## strontium magnesium sulfide Sr2MgS3 (space group #164)
DFT-LDA results
electron effective mass: 0.42 mₑ

## N2SeS2O2 (space group #15)
rVV10 results
cell volume per atom: 17.6 Å^3/atom